Calculated properties

PET-OMat-S (machine-learned potential) run on Sc4RhPt2Pd (R-3m), Al substituting for Pt, 1 in 8 finished: substitution energy = 1.70 eV
HSE run on PbSnO3 (lead metastannate) (R-3, rhombohedral), aluminum-on-tin substitution, 1 in 8 (remark: doubtful: it includes the strain energy of another functional's geometry) finished: substitution energy = -0.91 eV
HSE run on FrZnAs (P-6m2, hexagonal), gallium-on-zinc substitution, 1 in 12 finished: substitution energy = 0.79 eV
HSE run on In5Al3As8 (R3m, rhombohedral), nitrogen-on-arsenic substitution (site 3 of 8), 1 in 24 (remark: doubtful: it includes the strain energy of another functional's geometry) finished: substitution energy = 1.60 eV
r²SCAN run on IrNi3 (P4/mmm, tetragonal), platinum-on-iridium substitution, 1 in 8 finished: substitution energy = -0.26 eV
SG4 run on w-boron nitride (P63mc, hexagonal), arsenic-on-nitrogen substitution, 1 in 36 finished: substitution energy = 9.70 eV
r²SCAN+SOC run on NbIr3 (Pm-3m, cubic), rhenium-on-niobium substitution, 1 in 8 (remark: doubtful: it includes the strain energy of another functional's geometry) finished: substitution energy = 2.47 eV
HSE run on Y2RuNi3P4 (P-4m2, tetragonal), antimony-on-phosphorus substitution (site 2 of 3), 1 in 16 finished: substitution energy = 2.06 eV
PET-MAD-S 1.6 (machine-learned potential) run on Hf5Si4 (P41212), Zr substituting for Hf (6-fold site), 1 in 20 finished: substitution energy = -0.10 eV
rMS-RPBEl run on FeAl3Si2 (Pbcn), Ga substituting for Al (10-fold site), 1 in 12 finished: substitution energy = 0.19 eV
MS-B86bl run on Ba2Pt6BGe (R-3m), Cl substituting for B, 1 in 4 (remark: doubtful: it includes the strain energy of another functional's geometry) finished: substitution energy = 3.22 eV
r²SCAN+SOC run on L12 AuCu3 (Pm-3m, cubic), zinc-on-gold substitution, 1 in 8 finished: substitution energy = 0.08 eV
r²SCAN+SOC run on La4GePTe2 (P2/m, monoclinic), selenium-on-phosphorus substitution, 1 in 4 (remark: doubtful: it includes the strain energy of another functional's geometry) finished: substitution energy = -0.88 eV
HSE run on CaV4O10 (Pm, monoclinic), zirconium-on-vanadium substitution (site 1 of 4), 1 in 8 (remark: doubtful: it includes the strain energy of another functional's geometry) finished: substitution energy = -1.28 eV
r²SCAN run on Pt2Si (diplatinum silicide) (P31m, trigonal), calcium-on-platinum substitution (4-fold site), 1 in 18 finished: substitution energy = -0.02 eV
GGA-PBEsol run on Y2HfIr3 (P4/mmm, tetragonal), silver-on-iridium substitution (12-fold site), 1 in 27 finished: substitution energy = 0.89 eV
HSE run on CaMgScIn (F-43m), Zr substituting for Sc, 1 in 8 finished: substitution energy = 0.88 eV
HSE run on In5Ga3As8 (Pmm2, orthorhombic), phosphorus-on-arsenic substitution (site 1 of 6), 1 in 16 (remark: doubtful: it includes the strain energy of another functional's geometry) finished: substitution energy = 0.03 eV
r²SCAN run on Y2Co3AlGe4 (P-4m2, tetragonal), gallium-on-aluminum substitution, 1 in 4 (remark: doubtful: the cells may be in different spin or electronic states, so their differences needn't come from the stated change) finished: substitution energy = 0.17 eV
GGA-PBEsol run on Y6SiS5 (C2/m, monoclinic), indium-on-yttrium substitution (site 1 of 2), 1 in 18 finished: substitution energy = 3.48 eV
rVV10 run on TaS2 (tantalum disulfide) (R-3m, rhombohedral), molybdenum-on-tantalum substitution, 1 in 8 finished: substitution energy = 1.32 eV
PET-OMat-S (machine-learned potential) run on Zr4PtCu (P4/mmm, tetragonal), gold-on-platinum substitution, 1 in 4 finished: substitution energy = 0.97 eV
PET-OMAD-S (machine-learned potential) run on CaIrO3 (calcium iridate) (P6322, hexagonal), rhodium-on-iridium substitution, 1 in 6 finished: substitution energy = -0.28 eV
MACE-MPA-0 (machine-learned potential) run on half-Heusler GdNiSb, copper-on-nickel substitution, 1 in 8 finished: substitution energy = 0.61 eV